DFT results

formula	symmetry	system	theory	remark	result
SeOH₂	Pca2₁	external pressure of 3 GPa	HSE06+BSE	-	refractive index at 589 nm with excitons 2.404
Sc₃Al₃WO₁₂	R3	-	r2SCAN meta-GGA	doubtful	hole mass (harmonic mean over directions) 6.486 m_e
RbMgCuTe₂	I4̄m2	-	r2SCAN meta-GGA	-	bulk modulus 25 GPa
Sr3Ga2As4	C2/c	+1.6% biaxial strain in the (100) plane	HSE06 hybrid DFT	-	theoretical smallest direct gap 1.441 eV; energy relative to the unstrained cell 3.561 meV/atom; mean in-plane stress, positive in tension 1.383 GPa
Pt₅CuP	P4/mmm	-	DFT-LDA	-	volume 14 Å³/atom
Cr₃Co₄	I4/mmm	-	DFT (PBEsol)	doubtful: it relaxed to a cell whose proportions differ from the given one's by over 8%	density of states within about 0.2 eV of the Fermi level 1.484 states/eV per atom; spin polarisation near the Fermi level -25.25 %; largest spin moment on one atom 1.113 μB
HfFeGe	P6₃/mmc	-	DFT (PBEsol)	-	density of states within about 0.2 eV of the Fermi level 0.833 states/eV per atom; spin polarisation near the Fermi level -1.73 %; largest spin moment on one atom 0.153 μB
Zr₄Cr₃C₂N₅	R3m	-	SevenNet-0 (machine-learned potential)	without LO-TO splitting	top optical phonon 601 cm-1
Al5Ga3P4As4	P1	-	GFN1-xTB (tight binding)	-	volume 18 Å³/atom
V2Pd2GeSi	Pmc21	-	PBEsol+SOC	-	density of states within about 0.4 eV of the Fermi level 0.860 states/eV per atom; largest spin moment on one atom 0.921 μB; largest orbital moment on one atom, in size 0.009 μB
Fe₃In₂B₂	Cmmm	-	MACE-MPA-0 (machine-learned potential)	-	volume 12 Å³/atom
TaPd₂	Immm	-	HSE06 hybrid DFT	-	theoretical band gap 0.0 eV
HfTiCSi	Pm	under biaxial strain of +2% in the (100) plane	DFT (PBEsol)	-	density of states within about 0.2 eV of the Fermi level 0.401 states/eV per atom; energy relative to the unstrained cell 10.68 meV/atom; mean in-plane stress, positive in tension 6.044 GPa
Ta₅W₄	I4/mmm	-	DFT (PBEsol)	-	density of states within about 0.2 eV of the Fermi level 0.802 states/eV per atom
Ni3Au	Pm-3m	-	EAM (force field)	without LO-TO splitting	top optical phonon 249 cm-1
ScGe3O6H3	R3m	at 6 GPa	r2SCAN meta-GGA	-	hole mass (harmonic mean over directions) 3.154 m_e